With r2SCAN, we obtain for tetragonal La2Cu3Zn4Al (space group P-4m2) an absorption cross section per particle volume (C_abs/V) for a small sphere immersed in water, 400 to 700 nm of 24 μm²/μm³ and an absorption cross section per particle volume (C_abs/V) for a small sphere immersed in water, 700 to 1350 nm of 4.6 μm²/μm³.